Calculated properties

HISS run on baddeleyite-type hafnium dioxide, Li_i defect, net magnetization 0 μB (q = +1), 1 μB (q = 0) (remark: one charge is never the lowest (negative U); such values missed their lab check) finished: reorganization energy in charge state +1, from the optimized geometry of charge state 0 = 1.12 eV, Huang–Rhys S of the final charge state +1 after a vertical transition at the geometry of charge state 0 = 28, effective phonon energy at charge +1, +1/0 configuration coordinate = 34 meV, effective phonon energy at charge 0, +1/0 configuration coordinate = 31 meV